DFT results

We ran DFT (PBEsol) on Mo2C (P-3m1) and found that its density of states within about 0.4 eV of the Fermi level is 0.537 states/eV per atom.